Computed values

V_O with 2 added F near the a-Al₂O₃/a-In₃GaZn₂O₈ interface, 5.2 Å into the amorphous Al2O3 from interface 1
functional: r2SCAN
remark: one site in one model; not checked against measurements
binding energy (positive if bound) relative to 2 free F atoms (charge 0 before and after): 12.60 eV

AlH(SH)⁺ formation from gas-phase AlH₂(SH) (e⁻ + AlH₂(SH) → AlH(SH)⁺ + H + 2e⁻)
functional: PBE0-D3(BJ)//ωB97X-D3(BJ)
remark: not checked against measurements
thermochemical threshold energy at 0 K: 10.58 eV

Heusler ScPd2In in Fm-3m, r2SCAN structure
functional: LAK + Boltzmann transport with a constant mean free path
remark: the same calculation in r2SCAN missed its lab check; the lattice has imaginary phonons at 295 K in one or more functionals
apparent carrier density from the size of the mean Hall coefficient at 295 K: 6.30 ×10²² cm⁻³
Hall mobility at 295 K per nm of mean free path: 0.996 cm²/(V s)

the gas-phase dissociative ionization e⁻ + SiFCl2Br → SiFCl2⁺ + Br + 2 e⁻
functional: CCSD(T)//ωB97X-D3(BJ)
remark: not checked against measurements
thermochemical threshold energy at 0 K: 12.16 eV

Cu in Fm-3m, C interstitial, most stable site, C next to 6 Cu
functional: r2SCAN
Bader charge of C: -0.90 e
Bader volume of C: 8.1 Å³

H/a-InGaZnO₄ (12.0 atoms nm⁻² adsorbed on the clean surface), 1.16 nm² cell
functional: HSE06//r2SCAN+rVV10
remark: a rebuilt layer, which a real surface needn't reach; one patch of a glass that a learned potential made
shift of the vacuum level from the unmodified surface (against the potential deep in the slab): -0.83 eV

hydrogenated amorphous silicon carbide (a-SiC:H, 42 at.% H, Si₄₀C₄₄H₆₀ cell), reaction Si-H + HF → Si-F + H2 of one molecule with one Si-H bond, at one 1.49 Å bond picked for a low transition state, with the attacked Si bonded to H at 1.49, C at 1.86, C at 1.90 and C at 1.92 Å, and the leaving H to 1 Si, at the transition state
functional: r2SCAN+rVV10
remark: the glass is a bond-switching model
imaginary wavenumber with the rest of the glass held still: 721 cm-1
distance from the attacked Si to the leaving H: 1.72 Å
distance from the attacked Si to the molecule's F: 2.11 Å
distance from the molecule's F to the transferred H: 1.30 Å
distance from the leaving H to the transferred H: 0.90 Å

amorphous Al₂O₃ with 7.2 OH/nm², reaction OH* + tBuCOOH → O2CtBu* + H2O (tBuCOOH = pivalic acid), 1.11 nm² cell
functional: optB88-vdW//r2SCAN+rVV10
remark: not checked against measurements; one patch of a glass that a learned potential made; other bonds change too; the slab has a lower form
reaction energy (from the separated reactants to the separated products): -0.24 eV
desorption energy of the gaseous product: 1.10 eV

zinc-blende GaAs in F-43m, Li on Ga's site, charge -2, no free-carrier scattering, 1e20 defects/cm³
functional: r2SCAN + T-matrix and Boltzmann transport
remark: this method missed its lab check on dopants that give free carriers; the defect's scattering is probably a little low; the change in the bonds probably reaches beyond the atoms calculated
reduction of the lattice thermal conductivity at 300 K: 43 %
added thermal resistivity at 300 K: 18 m K/kW

bare Mo(110) surface, C atom (bonded to H and 2 C, and to Mo of the surface; one of 2 alike) of intact adsorbed RuCp2, coverage 0.89 per nm²
functional: PBEsol ΔSCF on r2SCAN+rVV10 geometries
remark: its lab check passed, but had no case like this; partly dissociated, with a bond stretched by over 18%
core-level C 1s binding energy (from the Fermi level, calibrated to one measured line): 283.96 eV

CoSi₂(111) (bare, Si-Co-Si termination), N atom (bonded to 2 H, and to Si and Co of the surface) of intact adsorbed NH2, coverage 0.91 per nm²
functional: PBEsol ΔSCF on r2SCAN+rVV10 geometries
remark: not checked against measurements
core-level N 1s binding-energy shift (relative to N bonded to 3 H in gaseous NH3, after adding the adsorbate-free surface's work function): -1.49 eV

reaction SiCl4* → SiCl3* + Cl* on Si-terminated tetragonal MoSi2(112) precovered with 3.2 CH per nm², 1.24 nm² cell
functional: rev-vdW-DF2
remark: this method missed its lab check on clean surfaces' barriers; the saddle is mainly another motion than the bond's breaking
activation barrier from the adsorbed reactant: 0.36 eV
reverse activation barrier from the separately adsorbed products: 2.19 eV
energy of the transition state relative to the gas-phase reactant: -0.10 eV
energy of the transition state less that on the clean surface, both relative to the gas: -0.51 eV

polar Pca2₁ phase of Hf₀.₅Zr₀.₅O₂ doped with N on 3.12% of anion sites and compensated by vacancies on 1.56% of O sites, stress-free, one quasi-random Hf16Zr16O61N2 cell, single domain, axis 1 the long one and 3 along the polarization as counted from fluorite
functional: r2SCAN+rVV10
remark: not checked against measurements
elastic constant C11: 394 GPa
elastic constant C22: 399 GPa
elastic constant C33: 402 GPa
elastic constant C23: 135 GPa
elastic constant C13: 120 GPa
elastic constant C12: 155 GPa

amorphous indium gallium oxide with an atomic In:Ga ratio of 1:5, Ga atom (bonded to 5 O; 3.99 Å from the defect) at an O vacancy (charge 0; the missing O was bonded to 3 Ga; nearest metals Ga at 1.4 Å, Ga at 1.5 Å, Ga at 2.3 Å, Ga at 2.7 Å and Ga at 3.4 Å)
functional: HSE06 on r2SCAN geometries
remark: such values missed their lab check; a learned potential made the glass; includes a lasting rearrangement of the glass
quadrupole coupling C_Q of ⁷¹Ga: -20.7 MHz

amorphous SiO₂ with 4.1 OH/nm², NH3 adsorbed on a full inhibitor layer of acetic acid (bound by AcOH + OH* → C2H3O2* + H2O; 3.4 per nm²), 1.45 nm² cell, gas at 10 Pa
functional: transition-state theory on optB88-vdW//r2SCAN+rVV10
remark: r2SCAN+rVV10 missed its lab check on layers' densities and losses; one patch of a glass that a learned potential made; the slab has a lower form
log10 of the equilibrium fractional coverage by the intact molecule, ignoring reactions (250 °C): -6.1

amorphous mixed oxide of indium, gallium and zinc in the atomic proportions 2:1:1, Ga atom (neighbours O at 1.79, 1.80 and 1.82 Å; nearest metal In at 2.96 Å; 1.85 Å from the defect) at an O vacancy (charge +1; the missing O was bonded to 2 In and 1 Ga; nearest metals Ga at 1.8 Å, In at 2.1 Å, In at 2.4 Å, In at 2.8 Å and Ga at 3.4 Å)
functional: HSE06 on r2SCAN geometries
remark: a learned potential made the glass; this form is never the stable one in HSE06
net s spin on the atom (in its PAW sphere): 0.016 electrons
net p spin on the atom (in its PAW sphere): 0.048 electrons
net d spin on the atom (in its PAW sphere): 0.018 electrons